Computed values

compound, space group, functional, mean Bader effective charge Q_B of In [e], mean Bader effective charge Q_B of Sb [e], mean Bader effective charge Q_B of P [e], mean Bader effective charge Q_B of O [e]
InSb3P6O24, Pc, r2SCAN meta-GGA, 2.18, 3.30, 3.91, -1.48